DFT results

Zr5Te4 [I4/m]
functional: r2SCAN+rVV10
solar absorptance αs (flat surface): 50 %
negative of the ratio of the real to the imaginary part of the permittivity at 633 nm: 0.05
power reflection coefficient at 633 nm: 48 %
light transmittance τv of a layer of thickness 10 nm under daylight illumination: 40 %
reflectance difference between polarizations at 633 nm: 11 points
average interband ε2 from 800 to 2500 nm: 30.6

SrCuO2 [Cmcm]
functional: GGA-PBE
ρ: 5.16 g cm⁻³
decomposition energy (negative if stable): -17 meV/atom
cohesive energy per atom: 4.56 eV per atom
measured: density 5.32 g/cm³ (single crystal, X-ray density)

Sr2CaC3S [P2_1/m], NM calculation
functional: r²SCAN
cell volume per atom: 19.6 A^3/atom

Tl2HgSnS4 [I-42m]
functional: HSE
total magnetic moment per atom: 0.00 μB/atom

Nb2SnSb3 [Fmm2]
functional: PBEsol, at 300 K with vibrations
vibrationally corrected PBEsol equilibrium volume at 300 K: 21.72 A^3/atom

Os2O5Cl2 [I4/mmm]
functional: r2SCAN, for the best-conducting or the mean polarisation
ħω_p of the lowest plasmon (most conductive polarisation or polarisation average): 1.73 eV

BaHf4S8 [R3m]
functional: r²SCAN
degree of current spin polarization (negative when minority-spin dominated): 0.0 %
maximum plasma frequency over all directions: 3.56 eV
electron mean free path–resistivity product λρ_0: 30.2 10⁻¹⁶ Ω m²
resistivity–mean free path product along the most favorable axis: 20.3 10⁻¹⁶ Ω m²
root-mean-square band velocity at EF: 5.04 10⁵ m/s

AgCrS2 [R3m]
functional: r²SCAN
computed Eg (direct): 1.72 eV